## antimony thiophosphate (space group P-1, No. 2)
r²SCAN+D4 results
formation energy from the elements: -0.28 eV per atom

## Cu2ZrCl6 (space group C2/m)
r²SCAN+rVV10 results
formation energy from the elements: -1.48 eV per atom

## Tc3Ti (space group R-3m, No. 166)
DFT-r2SCAN results
formation energy from the elements: -0.25 eV per atom

## InNi2Y2 (space group Cmmm, No. 65)
DFT-r2SCAN results
formation energy from the elements: -0.54 eV per atom

## AuI2Cl (space group P-421m, No. 113)
DFT (LDA) results
formation energy from the elements: -0.16 eV per atom

## CsLuMgS3 (space group Cmcm)
DFT-r2SCAN results
formation energy from the elements: -1.93 eV per atom

## yttrium disilicide (space group P42/mmc, No. 131)
r²SCAN+rVV10 results
formation energy from the elements: -0.58 eV per atom

## Mg3B2 (space group P63/mmc, No. 194)
DFT-r2SCAN results
formation energy from the elements: -0.09 eV per atom

## YOsH6 (space group I-4m2)
DFT-r2SCAN results
formation energy from the elements: -0.25 eV per atom

## SnPbMg (space group R3m, No. 160)
DFT-r2SCAN results
formation energy from the elements: -0.03 eV per atom

## Ga3Al5 (space group Cmmm)
DFT-r2SCAN results
formation energy from the elements: 0.07 eV per atom

## NaKO (space group F-43m, No. 216)
DFT-r2SCAN results
formation energy from the elements: -1.17 eV per atom

## strontium hydride bromide (space group P4/nmm, No. 129)
r²SCAN+rVV10 results
formation energy from the elements: -1.63 eV per atom

## AlTiO3(OH) (space group Pm)
DFT-r2SCAN results
formation energy from the elements: -2.81 eV per atom

## Au5Ba (space group P6/mmm, No. 191)
r²SCAN+rVV10 results
formation energy from the elements: -0.46 eV per atom

## In2BaCl6 (space group R-3, No. 148)
DFT-PBEsol results
formation energy from the elements: -1.54 eV per atom